Calculated properties

Crystal & Space group & Method & Heat of formation [eV atom⁻¹] \\
\hline
BaPb3Se4 & Pm-3m & r2SCAN+rVV10 & -1.07 \\
AgCa$_3$Si$_5$ & P$\bar{6}$2m & r2SCAN & -0.46 \\
LiAs$_2$O$_3$I & P321 & r2SCAN+rVV10 & -1.31 \\
RhZr$_4$P & P4/mcc & r2SCAN & -0.84 \\
Hf2BiH2 & P-3m1 & rev-vdW-DF2 & -0.16 \\
RbH$_3$ClF$_3$ & R3 & r2SCAN & -1.79 \\
Ir$_2$OsHf$_2$Mg & P4/mmm & r2SCAN & -0.84 \\
MgTe$_3$ & Im$\bar{3}$m & r2SCAN+rVV10 & -0.41 \\
AuK$_2$H$_2$ & I4/mmm & r2SCAN+rVV10 & -0.23 \\
BaTbMn2O5 & P4/mmm & r2SCAN & -2.83 \\
Be(ClO2)2 & C2 & r2SCAN & -0.53 \\
CdRbAs & P4/nmm & r2SCAN+rVV10 & -0.54 \\